PBE0-D3(BJ)//ωB97X-D3(BJ) gives the gas-phase proton-transfer reaction BBr3 + H2O2 → BBr2OOH + HBr a ΔH_rxn at 298 K of -55.1 kJ/mol.